Simulation summary

hexagonal SrCaO2 (space group P-6m2), ε_[1-100] = +1%, uniaxial | PBE0@PBE | calculated band gap: 5.64 eV
tetragonal Mg2HgTe3 (space group I-4m2) | PET-OMat-S (machine-learned potential) | elastic constant C44: 16.11 GPa | Poisson's ratio (Hill average): 0.347 | longitudinal speed of sound in a polycrystal: 3.162 km/s | transverse speed of sound in a polycrystal: 1.530 km/s | elastic Debye temperature: 156.1 K
DyFe2SiC (space group Cmcm) | PBE | formation energy: -0.54 eV per atom
trigonal ZnCd2SnO5 (space group P3m1) | LDA (remark: doubtful: it includes the strain energy of another functional's geometry) | formation energy: -1.40 eV per atom
trigonal PTaC2 (space group P3m1) | PET-MAD-S 1.6 (machine-learned potential) (remark: doubtful: it relaxed to a cell whose proportions differ from the given one's by over 8%; without LO-TO splitting) | highest zone-center phonon frequency: 763 cm⁻¹
WC-type niobium nitride | PBE | density: 8.119 g/cm³ | mean distance to the nearest neighbour: 2.235 Å | lattice constant a: 2.960 Å | lattice constant c: 2.881 Å | shortest distance from Nb to another atom: 2.235 Å [measured: a = 2.95 Å (WC type, Nb-rich limit of homogeneity range); NbN (phase not stated): density 8470 kg/m³]
orthorhombic Hf2TiVO8 (space group Cmm2) | PBEsol | largest spin moment on one atom: 0.918 μB
trigonal Co2Pd2SiGe (space group P3m1), ε_[0001] = -1.5%, uniaxial | PBEsol | density of states within about 0.2 eV of the Fermi level: 0.669 states/eV per atom | energy relative to the unstrained cell: 0.939 meV/atom | uniaxial stress, positive in tension: -1.437 GPa
Ag3In5Sn3Sb (space group Amm2) | PBEsol | density of states within about 0.4 eV of the Fermi level: 0.433 states/eV per atom
trigonal GaSc2N3 (space group P-3m1) | HSE06 | calculated smallest direct gap: 3.223 eV
hexagonal cadmium telluride (space group P63mc), ε_[1-100] = +0.5%, uniaxial | PBE | lowest optical phonon at the zone centre (negative if imaginary): 27.22 cm⁻¹
hexagonal Ru4GeSi (space group P-6m2) | MACE-MPA-0 (machine-learned potential) | elastic constant C11: 347.4 GPa | elastic constant C12: 366.9 GPa | elastic constant C13: 194.4 GPa | elastic constant C33: 359.3 GPa | elastic constant C44: 25.95 GPa
monoclinic CoNi3GeSi3 (space group Pm) | PBEsol | density of states within about 0.2 eV of the Fermi level: 0.291 states/eV per atom
Te (space group Pm-3m), at 3 GPa | r2SCAN | density of states within about 0.2 eV of the Fermi level: 0.536 states/eV per atom
orthorhombic Mg2HgO3 (space group Immm) | WC (remark: doubtful: it includes the strain energy of another functional's geometry) | formation energy: -1.81 eV per atom
Hf2ZrSiO8 (space group Cm), at 5 GPa | PBE | volume: 12.1 Å³ per atom
trigonal GaAlN2 (space group P3m1) | PBE | lowest optical phonon at the zone centre (negative if imaginary): 182.8 cm⁻¹
tetragonal Sr2PdZnO4 (space group P4/mmm) | LDA | formation energy: -1.98 eV per atom
trigonal mercury telluride (space group P3221), +2% biaxial strain parallel to (0001), zero out-of-plane strain | HSE06@PBE | calculated smallest direct gap: 1.431 eV [measured: unstrained HgTe (F-43m): band gap 0.0 eV (300 K)]
monoclinic AlB3N4 (space group C2/m) | rev-vdW-DF2 | volume: 9.8 Å³ per atom
tetragonal KLaTi2O6 (space group P4/mmm) | PBE0 | calculated band gap: 4.08 eV
tetragonal yttrium niobate (space group P-4m2) | LDA | lattice constant a: 3.514 Å | lattice constant c: 5.275 Å | density: 6.265 g/cm³ | longest distance from O to its first shell of neighbours: 2.530 Å [measured: YNbO4 (β-fergusonite, C2/c): density 5.57 g/cm³ (calculated from cell)]
HfNb2Si3 (space group Cmmm) | PET-OMAD-S (machine-learned potential) | volume: 16.0 Å³ per atom
orthorhombic YSc2In2N5 (space group Imm2), (001) in-plane biaxial strain of +2% | r2SCAN | calculated band gap: 1.44 eV